{"compound": "YAgIn2", "space_group": "I4/mmm", "method": "r²SCAN", "C11 [GPa]": 118, "C12 [GPa]": 36.0, "C13 [GPa]": 52.8, "C33 [GPa]": 98.1, "C44 [GPa]": 49.5, "C66 [GPa]": 26.4}
{"compound": "Mg₅IrAg₄", "space_group": "P4/mmm", "method": "r²SCAN", "imaginary part of the interband dielectric function at 0.5 eV": 69, "imaginary part of the interband dielectric function at 0.75 eV": 35, "imaginary part of the interband dielectric function at 1 eV": 32, "imaginary part of the interband dielectric function at 1.25 eV": 19, "imaginary part of the interband dielectric function at 1.5 eV": 15, "imaginary part of the interband dielectric function at 2 eV": 14}